We ran RPBE on orthorhombic CoGaMg (011) (Imma, #74) and found that its RPBE ΔE_ads(*H) is -0.25 eV.
We ran r2SCAN+rVV10 on hexagonal C3Hf4Sn (P6_3/mmc, #194) and found that its net magnetization is 0.0 μB/atom.
When orthorhombic CrO3 (Ama2, #40) is calculated with DFT-r2SCAN, the O vacancy formation energy E_vac at the surface is 0.79 eV.
We ran DFT-r2SCAN on tetragonal Sb2Zr (I4/mcm, #140) and found that its B0 is 92 GPa.
When monoclinic AgCuPbTe3 (P2_1/m, #11) is calculated with r2SCAN+rVV10, the cell volume per atom is 27 Å3/atom.
We ran DFT-r2SCAN on monoclinic In16Ti47W (Cm, #8) and found that its mass density is 6.07 g/cm^3, its energy above the convex hull of competing phases is 14 meV/atom, its E_coh is 4.35 eV atom⁻¹ and its electronic DOS g(EF) is 0.68 per eV per atom.
We ran r2SCAN0 on BiGa7Rh8F48 (R-3) and found that its calculated VBM–CBM gap is 4.9 eV.
We ran DFT-r2SCAN on cubic In3Mg (111) (Pm-3m, #221) (remark: on (111), O next to Mg, H to In) and found that its DFT-r2SCAN reaction barrier for H2O dissociation from the adsorbed molecular precursor is 1.12 eV, its r2SCAN activation energy for H2O dissociation from the gas phase is 0.50 eV and its DFT-r2SCAN transition-state energy for bond cleavage in H2O is 0.504 eV.
When orthorhombic PrS3Sc (001) (Pnma, #62) is calculated with DFT-r2SCAN, the E_surf is 0.8 J m-2.
When tetragonal CoPaZr (112) (P4/mbm, #127) (spin-unpolarized) is calculated with DFT-r2SCAN, the E_surf is 1.7 J m-2.
When CuMgO2 (C2/m) is calculated with r2SCAN+rVV10, the mass density is 5.16 g/cm^3, the energy above the convex hull of competing phases is 48 meV/atom and the E_coh is 4.78 eV atom⁻¹.
We ran DFT-r2SCAN on LaGaTeO6 (P-31c) and found that its elongation of the Wulff polyhedron is 1.043, its equilibrium morphology flatness is 1, its relative area of the most exposed facet family in the Wulff construction is 65 %, its mean specific surface energy of the Wulff polyhedron is 1.08 J m-2, its ΔEf (5 nm particle) is -2.124 eV atom⁻¹ and its equilibrium morphology sphericity is 0.94.